Calculated properties

With r2SCAN+rVV10, we obtain for the reaction AsH2C(CH3)3(g) → AsHC(CH3)3* + H* (dissociative adsorption) at two top atoms that face each other across a trough (bare Si and bare Si) on otherwise H-terminated Si(110) (1.25 nm² cell) (remark: this method missed its lab check on barriers) a reaction barrier referenced to the starting point of the path of 0.26 eV, a transition-state energy relative to the separated reactants of -0.69 eV and a reverse barrier of 1.95 eV.
Calculations on the reaction O-BMe2* + NH3 → O-BMe(NH2)* + CH4 (co-reactant's ligand exchange; following O-H* + BMe3 → O-BMe2* + CH4; the grafted B is bonded to one O of the surface) on α-cristobalite SiO2(101) with 4.9 single silanols per nm² (1.63 nm² cell) with HSE06-D3(BJ)//r2SCAN+rVV10 with a CCSD(T) cluster correction (remark: r2SCAN+rVV10 missed its lab check on barriers) yield an Ea (from the adsorbed state) of 1.87 eV, a transition-state energy relative to the separated reactants of 0.86 eV and a reverse activation energy relative to the adsorbed products of 2.31 eV.
With HSE06-D3(BJ)//r2SCAN+rVV10, we obtain for the ligand transfer F* + SiCl(CH3)3 → Cl* + SiF(CH3)3, which hands Cl to a top Al atom (originally bonded to 5 F) on α-AlF3(01-12) at its fivefold site (1.92 nm² cell) (remark: r2SCAN+rVV10 missed its lab check on barriers) an intrinsic activation energy (relative to the adsorbed reactant) of 0.67 eV, a transition-state energy relative to the separated reactants of -0.43 eV and a reverse activation energy from the adsorbed products of 0.66 eV.
Calculations on the etch step (*Ge)SiF3 + HF(g) + H2O(g) → *GeH + H2O(g) + SiF4(g) (HF breaking the last Si-Ge back bond, with H2O as the proton's relay; once the site has reacted with 2 HF) on Si0.5Ge0.5(100) (2×1) reconstruction with one H on each atom of the dimers (at a site where one Si atom starts bonded to F at 1.58, F at 1.59, F at 1.59, Ge at 2.37 Å, 1.22 nm² cell) with HSE06-D3(BJ)//r2SCAN+rVV10 (remark: r2SCAN+rVV10 missed its lab check on barriers; a lower path may exist; one random arrangement of the alloy) yield an intrinsic activation energy (relative to the adsorbed reactant) of 1.20 eV, a transition-state energy relative to the separated reactants of 0.44 eV and a reverse activation energy from the adsorbed products of 2.09 eV.
Calculations on the reaction N-SiH2(NMe2)* + NH3 → N-SiH2(NH2)* + HNMe2 (co-reactant's ligand exchange; following N-H* + SiH2(NMe2)2 → N-SiH2(NMe2)* + HNMe2; the grafted Si is bonded to one NH of the surface) on β-Si3N4(0001) functionalized with 6.0 NH2 and 6.0 NH per square nanometer (1.50 nm² cell) with rev-vdW-DF2//r2SCAN+rVV10 (remark: r2SCAN+rVV10 missed its lab check on barriers) yield an Ea (from the adsorbed state) of 1.35 eV, a transition-state energy relative to the separated reactants of 1.08 eV and a reverse activation energy relative to the adsorbed products of 1.17 eV.
With r2SCAN+rVV10, we obtain for the reaction Sn(NMe2)4 → Sn(NMe2)3* + NMe2* (dissociative adsorption) on bare Ge(100) showing the p(2×2) buckled-dimer structure (1.28 nm² cell) (remark: this method missed its lab check on barriers; a lower path may exist; no saddle was found) a reaction barrier referenced to the starting point of the path of 0.00 eV.
With ωB97M-V//r2SCAN+rVV10, we obtain for the ligand transfer O* + BF3 → O-BF2* + F*, which hands F to a top Al atom (originally bonded to 3 O) on α-Al2O3 (0001), clean surface (1.37 nm² cell) (remark: not checked against measurements) an intrinsic activation energy (relative to the adsorbed reactant) of 0.05 eV, a transition-state energy relative to the separated reactants of -1.69 eV and an effective activation energy Ea,eff (largest uphill climb from any state to a later one) of 0.05 eV.
Calculations on the reaction ZnEt2 → ZnEt* + Et* (dissociative adsorption) on bare Cu(110) (1.08 nm² cell) with rev-vdW-DF2//r2SCAN+rVV10 (remark: r2SCAN+rVV10 missed its lab check on barriers) yield an activation barrier from the adsorbed state of 0.13 eV, a transition-state energy relative to the separated reactants of -1.25 eV and a reverse barrier of 0.32 eV.
With PBE0-D3(BJ) on r2SCAN+rVV10 geometries, we obtain for the reaction S-S + NH3 → S-NH2 + H-S of one molecule with one S-S bond in GeS2 in the amorphous state (mean over 3 typical bonds) (remark: barely checked against measurements; a learned potential made the glass; probably about 0.2 eV too low, to judge by coupled cluster on molecules; many such bonds gave no path; at some sites it includes the molecule's move from another atom, where it may react more easily) a barrier to reaction from the molecule's energetically most favourable state beside the bond of 2.18 eV.
With RPBE//r2SCAN+rVV10, we obtain for the etch step CF4(g) → CF3 (on 2 Zr) + F (on 1 Zr) (CF4 breaking its C-F bond) on bare (100) facet of ZrN (1.36 nm² cell) (remark: not checked against measurements; its electronic state is in doubt) an intrinsic activation energy (relative to the adsorbed reactant) of 0.62 eV, a transition-state energy relative to the separated reactants of 0.84 eV, a reverse barrier of 3.71 eV and an effective activation energy Ea,eff (largest uphill climb from any state to a later one) of 0.84 eV.